First-principles data

Q: What does r2SCAN+D3(BJ)-ATM give for CdCN2 (R-3m, #166) (-0.5% biaxial strain parallel to (0001))?
A: The calculated smallest direct gap is 2.845 eV.

Task: estimate the Stillinger-Weber (force field) result for Zn6SSe2Te3 (P3m1).
Answer: elastic constant C44 27.53 GPa, Poisson's ratio (Hill average) 0.322, longitudinal speed of sound in a polycrystal 4.911 km/s, transverse speed of sound in a polycrystal 2.517 km/s and elastic Debye temperature 286.4 K